DFT results

According to harmonic transition-state theory on optB88-vdW//rev-vdW-DF2, CH3CH2OH(ads) → CH3CH2O(ads) + H(ads) on Ru(0001) at a PF3 precoverage of 2.9 nm⁻² (surface cell area 1.02 nm²) (remark: the same calculation in rev-vdW-DF2 missed its lab check on clean surfaces' barriers; any barrier to entering the layer is left out) has a log10(sr) at 300 °C, with sr the reactive sticking coefficient without blocking by the layer of -0.3.
According to harmonic transition-state theory on r2SCAN+rVV10//rev-vdW-DF2, dissociation of adsorbed Si2H6 into 2 adsorbed SiH3 on Mo(321) at a Br precoverage of 6.3 nm⁻² (surface cell area 1.11 nm²) (remark: the same calculation in rev-vdW-DF2 missed its lab check on clean surfaces' barriers; the barrier may be far too high, as the path may not begin at the reactant's lowest pose; the layer rearranges into a higher form than its reference, and a lower one may exist; only an estimate, as no saddle converged) has a log10(sr) at 300 °C, with sr the reactive sticking coefficient without blocking by the layer of -0.6.
According to harmonic transition-state theory on optB88-vdW//rev-vdW-DF2, CH3OH(a) → CH2OH(a) + H(a) on the Rh(211) surface with a preadsorbed chlorine density of 5.6 atoms/nm² (surface cell area 1.07 nm²) (remark: the same calculation in rev-vdW-DF2 missed its lab check on clean surfaces' barriers; the barrier may be too high, as the path starts above the reactants' lowest state; any barrier to entering the layer is left out) has a log10(sr) at 300 °C, with sr the reactive sticking coefficient without blocking by the layer of -3.6.